{"compound": "the second intermediate in the aqueous cleavage of the Mo-O bond of MoO2(OH)-OMoO2OH (a cluster model of MoO3) by H2SO4", "system": "3 further explicit waters, etchant at 1 mol/L, its parts already together, a path on which the metal first binds the new group; at this point: with the bond whole and a new group other than water on the metal", "method": "ωB97M-V/SMD//B3LYP-D4", "Mo-O Wiberg bond order (bond to the leaving group)": 0.21, "intrinsic atomic orbital charge on the central Mo [e]": 1.88, "intrinsic atomic orbital charge on the leaving O [e]": -0.81}